Computed values

* PbPrCl5 (P-6m2): r2SCAN+rVV10 volume 26.5 Å³/atom